DFT results

| formula | theory | remark | result |
|---|---|---|---|
| N_Se substitution with a neighbouring V_Se on the far side of free-standing 1L 2H-MoSe2 | HSE06 | - | thermodynamically stable charge state with the Fermi level at mid-gap 0.00 e; q_max (stable charge states) 1 e; lowest thermodynamically stable charge state -1 e |
| Si interstitial within a freestanding 2H-MoS2 monolayer | r²SCAN+rVV10 | - | thermodynamically stable charge state with the Fermi level at mid-gap 0.00 e |
| an adatom of Cr on free-standing monolayer 2H-WS2 | dielectric-dependent range-separated hybrid r²SCAN | - | thermodynamically stable charge state with the Fermi level at mid-gap 1 e; q_max (stable charge states) 1 e; lowest thermodynamically stable charge state 0.00 e |
| B-site Sn substitutional in a freestanding hexagonal BN sheet | r²SCAN+rVV10 | - | thermodynamically stable charge state with the Fermi level at mid-gap -1 e |
| Cr substitution at W paired with a neighbouring H adatom, free-standing 2D 2H-WSe2 | dielectric-dependent range-separated hybrid r²SCAN | - | thermodynamically stable charge state with the Fermi level at mid-gap 0.00 e; q_max (stable charge states) 1 e; lowest thermodynamically stable charge state -1 e |
| substitutional O2 at the S site in a freestanding GaS monolayer | rev-vdW-DF2 | - | thermodynamically stable charge state with the Fermi level at mid-gap 0.00 e |
| Bi on Se's site in free-standing monolayer 1T-PtSe2 | rev-vdW-DF2 | - | thermodynamically stable charge state with the Fermi level at mid-gap 0.00 e |
| Ti on an inner site of S in free-standing monolayer TiS3 | HSE06 | - | thermodynamically stable charge state with the Fermi level at mid-gap 1 e; q_max (stable charge states) 1 e; lowest thermodynamically stable charge state 0.00 e |
| Bi adatom on a freestanding 1T-phase PtS2 monolayer | dielectric-dependent range-separated hybrid r²SCAN | - | thermodynamically stable charge state with the Fermi level at mid-gap 0.00 e; q_max (stable charge states) 1 e; lowest thermodynamically stable charge state -1 e |
| N_S defect in a free-standing 1T-SnS2 monolayer | dielectric-dependent range-separated hybrid r²SCAN | a further charge may be stable | thermodynamically stable charge state with the Fermi level at mid-gap 0.00 e; q_max (stable charge states) 2 e; lowest thermodynamically stable charge state -1 e |
| adsorbed Pt atom on an isolated single layer of 2D arsenic in the buckled honeycomb phase | HSE06 | - | thermodynamically stable charge state with the Fermi level at mid-gap 0.00 e; q_max (stable charge states) 0.00 e; lowest thermodynamically stable charge state -1 e |
| C_S point defect in a free-standing Cairo-pentagonal PdS2 monolayer | r²SCAN+rVV10 | - | thermodynamically stable charge state with the Fermi level at mid-gap 0.00 e |
| N_Se in free-standing monolayer GaSe | HSE06 | - | thermodynamically stable charge state with the Fermi level at mid-gap -1 e; q_max (stable charge states) 0.00 e; lowest thermodynamically stable charge state -1 e |
| I_P in free-standing monolayer phosphorene | r²SCAN+rVV10 | - | thermodynamically stable charge state with the Fermi level at mid-gap 0.00 e |
| substitutional N2 on the Te site in a freestanding 2H-MoTe2 monolayer | rev-vdW-DF2 | - | thermodynamically stable charge state with the Fermi level at mid-gap 0.00 e |
| substitutional W on the S site of freestanding single-layer Janus WSSe (2H phase) | dielectric-dependent range-separated hybrid r²SCAN | - | thermodynamically stable charge state with the Fermi level at mid-gap 0.00 e; q_max (stable charge states) 1 e; lowest thermodynamically stable charge state -1 e |
| adatom of H on the Se face on free-standing monolayer MoSSe (Janus 2H) | dielectric-dependent range-separated hybrid r²SCAN | - | thermodynamically stable charge state with the Fermi level at mid-gap 0.00 e; q_max (stable charge states) 1 e; lowest thermodynamically stable charge state -1 e |
| Cl replacing one S atom in isolated 1L puckered SnS | dielectric-dependent range-separated hybrid r²SCAN | - | thermodynamically stable charge state with the Fermi level at mid-gap 1 e; q_max (stable charge states) 1 e; lowest thermodynamically stable charge state -1 e |
| N_Te in free-standing monolayer GaTe | HSE06 | - | thermodynamically stable charge state with the Fermi level at mid-gap -1 e; q_max (stable charge states) 0.00 e; lowest thermodynamically stable charge state -1 e |